Simulation summary

monoclinic GeO2N in P2/m, No. 10 | r2SCAN+rVV10 | N 2p orbital occupancy per atom: 3.0 | mean energy of the filled nitrogen 2p states measured from the valence band edge: -3.91 eV
orthorhombic RhIr2Pt in Pmm2, No. 25 | r²SCAN | Rh 4d orbital occupancy per atom: 8.2 | rhodium 4d band centre (filled states only, Fermi level at zero): -3.07 eV | Ir 5d orbital occupancy per atom: 7.8 | iridium 5d band centre (filled states only, Fermi level at zero): -3.84 eV | Pt 5d orbital occupancy per atom: 8.8 | platinum 5d band centre (filled states only, Fermi level at zero): -4.12 eV
trigonal CaAl2Si2 in P-3m1, No. 164 | r²SCAN | Al 3p orbital occupancy per atom: 2.0 | aluminum 3p band centre (filled states only, Fermi level at zero): -4.57 eV | Si 3p orbital occupancy per atom: 3.5 | silicon 3p band centre (filled states only, Fermi level at zero): -2.74 eV
Sr2EuTeO6 in P21/c | r²SCAN | Eu 5d orbital occupancy per atom: 1.0 | europium 5d band centre (filled states only, Fermi level at zero): -5.85 eV | Eu 4f orbital occupancy per atom: 6.7 | europium 4f band centre (filled states only, Fermi level at zero): -0.22 eV | Te 5s orbital occupancy per atom: 0.8 | tellurium 5s band centre (filled states only, Fermi level at zero): -12.36 eV
tetragonal Ti5Zn2Sn in I4/mmm, No. 139 | r²SCAN | Sn 5p orbital occupancy per atom: 3.3 | tin 5p band centre (filled states only, Fermi level at zero): -3.19 eV
tetragonal EuRu2As2 in I4/mmm, No. 139 | r²SCAN | Eu 5d orbital occupancy per atom: 1.6 | Eu 4f orbital occupancy per atom: 6.8 | europium 4f band centre (filled states only, Fermi level at zero): -0.44 eV | Ru 4d orbital occupancy per atom: 7.4 | ruthenium 4d band centre (filled states only, Fermi level at zero): -2.67 eV | As 4s orbital occupancy per atom: 1.5
rhombohedral LaPd4CuGa2 in R-3m, No. 166 | r²SCAN | Cu 3d orbital occupancy per atom: 9.8 | copper 3d band centre (filled states only, Fermi level at zero): -2.61 eV | Ga 4s orbital occupancy per atom: 1.2 | gallium 4s band centre (filled states only, Fermi level at zero): -6.98 eV | Ga 4p orbital occupancy per atom: 2.2 | gallium 4p band centre (filled states only, Fermi level at zero): -3.37 eV
tetragonal Tl2MnGeSe4 in I-42m, No. 121 | r2SCAN+rVV10 | Tl 6s orbital occupancy per atom: 1.8 | mean energy of the filled thallium 6s states measured from the valence band edge: -4.60 eV | Tl 6p orbital occupancy per atom: 1.1 | Mn 3d orbital occupancy per atom: 5.3 | mean energy of the filled manganese 3d states measured from the valence band edge: -2.81 eV | Ge 4s orbital occupancy per atom: 1.3
rhombohedral Zr3Ag2Al7 in R-3m, No. 166 | r²SCAN | Zr 4d orbital occupancy per atom: 3.2 | zirconium 4d band centre (filled states only, Fermi level at zero): -2.14 eV | Ag 4d orbital occupancy per atom: 9.7 | silver 4d band centre (filled states only, Fermi level at zero): -6.69 eV | Al 3p orbital occupancy per atom: 2.4 | aluminum 3p band centre (filled states only, Fermi level at zero): -4.18 eV
tetragonal La2Ni3CuSb4 in P-4m2, No. 115 | r²SCAN | Cu 3d orbital occupancy per atom: 9.7 | copper 3d band centre (filled states only, Fermi level at zero): -3.49 eV | Sb 5s orbital occupancy per atom: 1.6 | antimony 5s band centre (filled states only, Fermi level at zero): -10.07 eV | Sb 5p orbital occupancy per atom: 3.6 | antimony 5p band centre (filled states only, Fermi level at zero): -3.76 eV
Ba2PmBiO6 in C2/m | r²SCAN | Bi 6p orbital occupancy per atom: 1.1 | mean energy of the filled bismuth 6p states measured from the valence band edge: -3.36 eV | O 2p orbital occupancy per atom: 5.1 | mean energy of the filled oxygen 2p states measured from the valence band edge: -1.25 eV
orthorhombic V3WIr4 in Pmmm, No. 47 | r²SCAN | V 3d orbital occupancy per atom: 3.9 | vanadium 3d band centre (filled states only, Fermi level at zero): -2.03 eV | W 5d orbital occupancy per atom: 4.9 | tungsten 5d band centre (filled states only, Fermi level at zero): -3.26 eV | Ir 5d orbital occupancy per atom: 7.9 | iridium 5d band centre (filled states only, Fermi level at zero): -3.55 eV
Heusler LuNi2Sn | r²SCAN | Sn 5s orbital occupancy per atom: 1.3 | tin 5s band centre (filled states only, Fermi level at zero): -8.52 eV | Sn 5p orbital occupancy per atom: 3.1 | tin 5p band centre (filled states only, Fermi level at zero): -3.67 eV
La2Ni4SnP3 in P-4m2 | r²SCAN | La 5d orbital occupancy per atom: 2.3 | lanthanum 5d band centre (filled states only, Fermi level at zero): -3.15 eV | La 4f orbital occupancy per atom: 0.2 | lanthanum 4f band centre (filled states only, Fermi level at zero): -2.01 eV | Ni 3d orbital occupancy per atom: 8.9 | nickel 3d band centre (filled states only, Fermi level at zero): -2.05 eV
monoclinic CuInZrS3 in P2_1/m, No. 11 | r²SCAN | S 3p orbital occupancy per atom: 4.7 | mean energy of the filled sulfur 3p states measured from the valence band edge: -3.48 eV
monoclinic Tl2AgNpBr8 in P2/m, No. 10 | r2SCAN+U | Np 5f orbital occupancy per atom: 3.8 | neptunium 5f band centre (filled states only, Fermi level at zero): -1.74 eV | Br 4p orbital occupancy per atom: 5.3 | bromine 4p band centre (filled states only, Fermi level at zero): -1.91 eV
C5H6MnN2O6 in P21/c | r2SCAN+U+rVV10 | Mn 3d orbital occupancy per atom: 5.2 | mean energy of the filled manganese 3d states measured from the valence band edge: -2.08 eV | C 2p orbital occupancy per atom: 2.2 | mean energy of the filled carbon 2p states measured from the valence band edge: -5.81 eV | O 2p orbital occupancy per atom: 4.8 | mean energy of the filled oxygen 2p states measured from the valence band edge: -4.30 eV
monoclinic FeNiP6 in C2/m, No. 12 | r²SCAN | Fe 3d orbital occupancy per atom: 7.1 | iron 3d band centre (filled states only, Fermi level at zero): -2.15 eV | Ni 3d orbital occupancy per atom: 8.7 | nickel 3d band centre (filled states only, Fermi level at zero): -3.66 eV | P 3p orbital occupancy per atom: 3.4 | phosphorus 3p band centre (filled states only, Fermi level at zero): -4.66 eV
monoclinic In5GaBr6 in C2/m, No. 12 | r2SCAN+rVV10 | In 5s orbital occupancy per atom: 1.8 | mean energy of the filled indium 5s states measured from the valence band edge: -3.38 eV | In 5p orbital occupancy per atom: 1.0 | Ga 4s orbital occupancy per atom: 1.9 | mean energy of the filled gallium 4s states measured from the valence band edge: -3.74 eV | Ga 4p orbital occupancy per atom: 0.9
tetragonal Ti2MoIn in P4/mmm, No. 123 | r²SCAN | In 5p orbital occupancy per atom: 2.5 | indium 5p band centre (filled states only, Fermi level at zero): -2.68 eV
Li6MoN4 in P42/nmc | r²SCAN | Mo 4d orbital occupancy per atom: 3.9 | mean energy of the filled molybdenum 4d states measured from the valence band edge: -3.35 eV | N 2p orbital occupancy per atom: 4.5 | mean energy of the filled nitrogen 2p states measured from the valence band edge: -1.79 eV
SrIr2Al9 in P6/mmm | r²SCAN | Ir 5d orbital occupancy per atom: 8.2 | iridium 5d band centre (filled states only, Fermi level at zero): -4.17 eV | Al 3p orbital occupancy per atom: 2.2 | aluminum 3p band centre (filled states only, Fermi level at zero): -3.73 eV
triclinic BaAgW2O8 in P-1, No. 2 | r²SCAN | Ag 4d orbital occupancy per atom: 9.4 | mean energy of the filled silver 4d states measured from the valence band edge: -3.32 eV | Ba 5p orbital occupancy per atom: 5.9 | mean energy of the filled barium 5p states measured from the valence band edge: -11.18 eV | W 5d orbital occupancy per atom: 3.1 | mean energy of the filled tungsten 5d states measured from the valence band edge: -4.80 eV
monoclinic MnPt3Ga2 in C2/m, No. 12 | r²SCAN | Ga 4p orbital occupancy per atom: 2.3 | gallium 4p band centre (filled states only, Fermi level at zero): -4.98 eV
monoclinic BaBOF3 in P2_1/c, No. 14 | r²SCAN | Ba 5p orbital occupancy per atom: 5.9 | mean energy of the filled barium 5p states measured from the valence band edge: -9.21 eV | B 2p orbital occupancy per atom: 0.9 | mean energy of the filled boron 2p states measured from the valence band edge: -5.27 eV | O 2p orbital occupancy per atom: 5.0 | mean energy of the filled oxygen 2p states measured from the valence band edge: -2.14 eV
tetragonal BaAuInSn2 in I4mm, No. 107 | r²SCAN | Ba 5p orbital occupancy per atom: 6.0 | barium 5p band centre (filled states only, Fermi level at zero): -14.09 eV | Au 5d orbital occupancy per atom: 9.6 | gold 5d band centre (filled states only, Fermi level at zero): -4.99 eV | In 5s orbital occupancy per atom: 1.3 | indium 5s band centre (filled states only, Fermi level at zero): -5.60 eV
Ba6Ni7F26 in Immm | r2SCAN+U | Ba 5p orbital occupancy per atom: 5.9 | mean energy of the filled barium 5p states measured from the valence band edge: -9.92 eV | Ni 3d orbital occupancy per atom: 8.1 | mean energy of the filled nickel 3d states measured from the valence band edge: -1.81 eV | F 2p orbital occupancy per atom: 5.8 | mean energy of the filled fluorine 2p states measured from the valence band edge: -2.91 eV
triclinic C6H8B2O4 in P-1, No. 2 | r2SCAN+rVV10 | C 2p orbital occupancy per atom: 2.9 | mean energy of the filled carbon 2p states measured from the valence band edge: -3.98 eV | H 1s orbital occupancy per atom: 0.5 | mean energy of the filled hydrogen 1s states measured from the valence band edge: -6.15 eV | B 2p orbital occupancy per atom: 1.3 | mean energy of the filled boron 2p states measured from the valence band edge: -5.25 eV
Zr2PdAs2 in P63/mmc | r²SCAN | As 4p orbital occupancy per atom: 3.8 | arsenic 4p band centre (filled states only, Fermi level at zero): -4.29 eV
Na3BiPu2S6 in C2/m | r²SCAN | Bi 6s orbital occupancy per atom: 2.0 | mean energy of the filled bismuth 6s states measured from the valence band edge: -10.40 eV | Bi 6p orbital occupancy per atom: 2.1 | Pu 6d orbital occupancy per atom: 2.0 | Pu 5f orbital occupancy per atom: 5.3 | mean energy of the filled plutonium 5f states measured from the valence band edge: -0.59 eV
monoclinic La6OsPt2Cl3 in C2/m, No. 12 | r2SCAN+rVV10 | Pt 5d orbital occupancy per atom: 8.8 | platinum 5d band centre (filled states only, Fermi level at zero): -3.96 eV | Cl 3p orbital occupancy per atom: 5.4 | chlorine 3p band centre (filled states only, Fermi level at zero): -6.46 eV
orthorhombic TbNiGa4 in Cmcm, No. 63 | r²SCAN | Ga 4p orbital occupancy per atom: 2.1 | gallium 4p band centre (filled states only, Fermi level at zero): -3.76 eV